Simulation summary

Task: estimate the LDA result for the (010) facet of monoclinic BeHg5Te6 (#8) (film thickness 20.2 Å).
Answer: VBM depth below vacuum 5.0 eV

Q: What does PBEsol+U give for the (001) facet of orthorhombic ClO4PU (#63) (film thickness 7.0 Å)?
A: The VBM depth below vacuum is 6.6 eV.